First-principles data

When Sc3As2S (Immm) (ε_biax = -3% in the (100) plane) is calculated with PBEsol (remark: without LO-TO splitting), the highest zone-center phonon is 332 cm⁻¹.